Simulation summary

ordered Ba₀.₅Ca₀.₅Pb₂ in Pnma, #62
functional: r2SCAN
remark: doubtful: the cell and its end members may not have kept one structure
formation energy referenced to the Pnma phases of BaPb₂ and CaPb₂: 23.77 meV per atom